Compound, Symmetry, Functional, Remark, Net magnetic moment [μB per atom]
B12O15N2, #155, hybrid DFT (HSE06), -, 0.00
NaV4O9, Pc, r2SCAN+U, the magnetic order is undecided, 0.07
TaIr3B4, #176, DFT (r2SCAN), -, 0.00
HoVB4, #65, DFT (r2SCAN), 4f moments left out, 0.00
Cu2SiF8, #12, r2SCAN+U+rVV10, -, 0.00
Cs7Lu3Ga4HfO16, #81, r2SCANh, -, 0.00
NaMo2N3, #194, r2SCAN+rVV10, -, 0.00
Ni5Ge3, #8, DFT (r2SCAN), -, 0.00